First-principles data

ordered HfS1.2Se0.8 in Cm was studied in r2SCAN, where its calculated smallest direct gap equals 0.949 eV.